First-principles data

SnAl2Pd5Ca2 (P4/mbm, no. 127) / r²SCAN / field gradient Vzz (Ca): -2.22 ×10²¹ V/m² / field gradient's asymmetry (Ca): 0.46 / quadrupole coupling size (Ca): 2.19 MHz / highest NQR line (Ca): 0.458 MHz / field gradient Vzz (Al): -1.24 ×10²¹ V/m² / field gradient's asymmetry (Al): 0.21
InAuAg14 (Amm2, no. 38) / r²SCAN / field gradient Vzz (In): 2.71 ×10²¹ V/m² / field gradient's asymmetry (In): 0.10 / quadrupole coupling size (In): 50.6 MHz / highest NQR line (In): 8.43 MHz
CrGaPt2O8 (Cmmm, no. 65) / r²SCAN / field gradient Vzz (Ga): 3.22 ×10²¹ V/m² / field gradient's asymmetry (Ga): 0.61 / quadrupole coupling size (Ga): 13.3 MHz / highest NQR line (Ga): 7.05 MHz / field gradient Vzz (Cr): -6.64 ×10²¹ V/m² / field gradient's asymmetry (Cr): 0.75
Cu4Te3S (Pmn21, no. 31) / r²SCAN / field gradient Vzz (S): -1.34 ×10²¹ V/m² / field gradient's asymmetry (S): 0.43 / quadrupole coupling size (S): 2.24 MHz / highest NQR line (S): 1.15 MHz
Ti3HfN2 (C2/m, no. 12) / r²SCAN / field gradient Vzz (Hf): 3.58 ×10²¹ V/m² / field gradient's asymmetry (Hf): 0.68 / quadrupole coupling size (Hf): 292 MHz / highest NQR line (Hf): 59.4 MHz
Ge2Ta2O8(SO4) (Cc) / r²SCAN / field gradient Vzz (S): -2.04 ×10²¹ V/m² / field gradient's asymmetry (S): 0.57 / quadrupole coupling size (S): 3.43 MHz / highest NQR line (S): 1.81 MHz
AlCo5Ti2B2 (P4/mbm, no. 127) / r²SCAN / field gradient Vzz (Ti): 1.78 ×10²¹ V/m² / field gradient's asymmetry (Ti): 0.42 / quadrupole coupling size (Ti): 10.6 MHz / highest NQR line (Ti): 2.23 MHz / field gradient Vzz (Al): 0.53 ×10²¹ V/m² / field gradient's asymmetry (Al): 0.00
Rb3Tl3CdBr8 (R-3m) / r2SCAN+rVV10 / field gradient Vzz (Cd): -0.27 ×10²¹ V/m² / field gradient's asymmetry (Cd): 0.00
Fe4YbP12 (Im-3, no. 204) / r²SCAN / field gradient Vzz (Yb): 0.00 ×10²¹ V/m² / field gradient Vzz (Fe): 4.60 ×10²¹ V/m² / field gradient's asymmetry (Fe): 0.00 / field gradient Vzz (P): -5.50 ×10²¹ V/m² / field gradient's asymmetry (P): 0.67
Al3Ru4B2 (P4/mmm, no. 123) / r²SCAN / field gradient Vzz (B): 0.47 ×10²¹ V/m² / field gradient's asymmetry (B): 0.72 / quadrupole coupling size (B): 0.460 MHz / highest NQR line (B): 0.249 MHz
C6H12CuN2O4 (P21/c) / r2SCAN+rVV10 / field gradient Vzz (N): -6.71 ×10²¹ V/m² / field gradient's asymmetry (N): 0.40 / quadrupole coupling size (N): 3.32 MHz / highest NQR line (N): 2.82 MHz / field gradient Vzz (Cu): -9.69 ×10²¹ V/m² / field gradient's asymmetry (Cu): 0.33
AlGaRuNi (Pmmm, no. 47) / r²SCAN / field gradient Vzz (Ni): 0.70 ×10²¹ V/m² / field gradient's asymmetry (Ni): 0.65 / quadrupole coupling size (Ni): 2.75 MHz / highest NQR line (Ni): 1.47 MHz / field gradient Vzz (Ru): 1.44 ×10²¹ V/m² / field gradient's asymmetry (Ru): 0.38